[HSE06 ΔSCF on r2SCAN+rVV10 geometries] fluorinated monoclinic HfO2(001) with 7.6 × 10¹⁴ bridging F atoms/cm², surface Hf atom (bonded to 4 O and 2 F, and to F of the adsorbate; 1.1 Å below the adsorbate-free surface's top heavy atom) beside intact adsorbed hexafluoroacetylacetone (enol), surface concentration Γ = 0.95 nm⁻² (remark: its lab check passed, but had no case like this; one of several forms of this termination; the surface is metastable, as it has a lower form; at best metastable, as a reacted form is lower; less sure for a transition metal in a compound): core-level Hf 4f7/2 binding-energy shift (relative to the substrate's own line) = 0.83 eV